Computed values

[PBEsol] monoclinic (P21/c) Hf0.5Zr0.5O2 with Sm on 12.5% of the cation sites and compensating vacancies on 3.12% of the O sites, stress-free, one quasi-random Hf14Zr14Sm4O62 cell: one third of the trace of the static dielectric tensor at fixed strain = 19.5, minimum principal static dielectric constant (clamped, constant strain) = 16.7, intermediate principal value of the clamped static dielectric tensor = 20.0, ε_max^S (static, largest principal value) = 21.8
[HSE06 on r2SCAN geometries] amorphous oxide of Ga and Zn in the atomic ratio 1:5, O atom (neighbours Ga at 1.85 Å (which has 3 O), Ga at 1.93 Å (5 O), Zn at 2.10 Å (4 O), Zn at 2.20 Å (4 O); 2.34 Å from the defect) at an O vacancy holding one H (charge 0; as H on metal; the missing O was bonded to 1 Ga and 3 Zn; nearest metals Ga at 1.7 Å, Zn at 2.1 Å, Zn at 2.1 Å, Zn at 2.5 Å and Ga at 3.2 Å) (remark: not checked against measurements; a learned potential made the glass; this form is never the stable one in HSE06): one-third of the trace of the ¹⁷O hyperfine tensor = -59.8 MHz, principal value of A(¹⁷O) with the smallest magnitude = -46.5 MHz, oxygen-17 principal hyperfine parameter A of intermediate magnitude = -46.9 MHz, ¹⁷O hyperfine tensor eigenvalue of greatest magnitude = -86.1 MHz
[transition-state theory on optB88-vdW//r2SCAN+rVV10] Cl-terminated Si(100)-(2×1), one Cl per surface dimer atom, reaction Cl* + SiH4 → H* + SiH3Cl, in-plane cell area 1.18 nm², pressure of the gas 10 Pa (remark: r2SCAN+rVV10 missed its lab check on sticking probabilities): log10(r_net / s⁻¹) per site at 150 °C, competing reactions neglected = -15.0, log10(r_net / s⁻¹) per site at 250 °C, competing reactions neglected = -11.8, log10(r_net / s⁻¹) per site at 350 °C, competing reactions neglected = -9.6, log10(r_net / s⁻¹) per site at 450 °C, competing reactions neglected = -8.0
[unimolecular rate theory on PBE0-D3(BJ)] gaseous CH3C(CH2)NCH2, 10 Pa in 100 Pa of N2 (remark: the same calculation in ωB97M-V missed its lab check on main-group rates; faster routes may be missing): upper-limit log10 k_tot (k_tot in s⁻¹), single-step unimolecular dissociation, all channels, 100 °C = -29.0, upper-limit log10 k_tot (k_tot in s⁻¹), single-step unimolecular dissociation, all channels, 200 °C = -18.8, upper-limit log10 k_tot (k_tot in s⁻¹), single-step unimolecular dissociation, all channels, 300 °C = -12.1, upper-limit log10 k_tot (k_tot in s⁻¹), single-step unimolecular dissociation, all channels, 400 °C = -7.4, T(k_tot,upper = 0.01 s⁻¹) for one-step unimolecular decomposition = 575 °C
[DD-r2SCAN] ZnO, Cu–vacancy defect pair (Cu_Zn–V_Zn), global-minimum configuration found for each charge state (remark: not checked against measurements): P_min (q = -1, E_F at VBM), lowest principal value of the elastic dipole tensor P_ij (P > 0 for expansion) = -1.0 eV, intermediate principal value of the elastic dipole tensor (positive = expansive) for charge state -1, Fermi level at the VBM = -0.6 eV, most positive principal value of the elastic dipole tensor for charge state -1, Fermi level pinned at the VBM (positive for an expansive defect) = 1.0 eV
[PBEsol] wurtzite-structure AlN containing 25 at.% calcium and 25 at.% zirconium relative to total cations, zero pressure, single Al24Ca12Zr12N48 SQS realization, uniform (no nucleation or domain walls) switching through the layered hexagonal structure (remark: not checked against measurements): polarization reversal barrier = 73.5 meV per formula unit, ΔE between final and initial polarization states, E_final − E_initial, with dopants kept on their original sites = -8.5 meV per formula unit, ferroelectric polarization P_s along c, half of the total reversal 2P_s = 89.6 μC/cm²
[B2GP-PLYP-D3(BJ)//ωB97X-D3(BJ)] gaseous IrI3, name: iridium triiodide (remark: not checked against measurements; a ground state's spin is unsure; probably a little low, as the bonds to iodine come out too short): vertical electron detachment energy of the anion = 3.40 eV
[LAK on r2SCAN geometries] amorphous In-Ga-Zn-O (In:Ga:Zn = 1:1:4), O atom (bonded to 4 Zn; 3.62 Å from the defect) at an O vacancy holding two H (charge +2; as one H on metal and a hydroxyl; the missing O was bonded to 2 Ga and 1 Zn; nearest metals Ga at 1.8 Å, Zn at 1.9 Å, Ga at 2.0 Å, Ga at 3.2 Å and Ga at 3.4 Å) (remark: such values missed their lab check; a learned potential made the glass): ¹⁷O quadrupole coupling constant (C_Q) = 2.69 MHz